Computed values

[hybrid DFT (HSE06)] D022 WNi₃ (remark: doubtful: it includes the strain energy of another functional's geometry): ΔE_f = 0.08 eV per atom
[hybrid DFT (HSE06)] LaNiAl intermetallic (C2/m) (remark: doubtful: it includes the strain energy of another functional's geometry): ΔE_f = -0.58 eV per atom
[PET-OMat-S (machine-learned potential)] Mg₂Os₂P (magnesium osmium phosphide) (P4/mbm): ΔE_f = -0.17 eV per atom
[DFT (r2SCAN)] Ti₃SnN₂ (titanium tin nitride) (P6₃/mmc): ΔE_f = -1.41 eV per atom
[DFT (PBEsol)] WMoIrPt intermetallic (Pmmm): ΔE_f = -0.30 eV per atom
[MS1] C2 P2 Ti3 V1 (P3m1) (remark: doubtful: it includes the strain energy of another functional's geometry): ΔE_f = -0.96 eV per atom
[hybrid DFT (HSE06)] ordered In₀.₅Al₀.₂₅Ga₀.₂₅S (I4̄2m): ΔE_f = -0.81 eV per atom
[DFT (r2SCAN)] ordered YP₀.₂₅Sb₀.₇₅ (Cmmm): ΔE_f = -1.48 eV per atom
[MS2] Au2ZnSnSe3S (Cm) (remark: doubtful: it includes the strain energy of another functional's geometry): ΔE_f = -0.16 eV per atom
[r2SCAN+D3(BJ)] Ti3Sb (Pm-3n): ΔE_f = -0.47 eV per atom
[vdW-DF3-opt1] MoWSi4 (Cmmm): ΔE_f = -0.41 eV per atom
[MACE-MPA-0 (machine-learned potential)] Co2C (Pnnm): ΔE_f = 0.11 eV per atom; vs experiment: formation enthalpy = 4 kcal/mol (orthorhombic, 298 K)
[WC] V₆WSn intermetallic (Pm3̄): ΔE_f = -0.06 eV per atom
[PET-OMAD-S (machine-learned potential)] Sr₂Pb intermetallic (Fm3̄m): ΔE_f = -0.52 eV per atom
[PET-OMAD-S (machine-learned potential)] BaCuAs (barium copper arsenide) (P6₃/mmc): ΔE_f = -0.75 eV per atom
[r2SCAN-L] VAl intermetallic (R3̄m): ΔE_f = -0.10 eV per atom
[MACE-MPA-0 (machine-learned potential)] NiZn₂Al₆ intermetallic (P6̄2m): ΔE_f = -0.14 eV per atom
[DFT (r2SCAN)] Rh₄Ni intermetallic (Immm): ΔE_f = 0.04 eV per atom
[DFT (PBEsol)] HfIrRh2 (P4/mmm): ΔE_f = -0.75 eV per atom
[SevenNet-l3i5 (machine-learned potential)] In2Ga2PSb3 (Cm): ΔE_f = -0.17 eV per atom
[PET-OMat-S (machine-learned potential)] Mg₂Zn₅Se₇ (magnesium zinc selenide) (R3m): ΔE_f = -0.86 eV per atom
[AM05] CsInBr₃ (cesium indium bromide) (Fm3̄m): ΔE_f = -1.43 eV per atom
[DFT (r2SCAN)] YZrSnC (yttrium zirconium tin carbide) (P6̄m2): ΔE_f = -0.81 eV per atom
[DFT (PBEsol)] CsTlSe (P4/nmm): ΔE_f = -0.71 eV per atom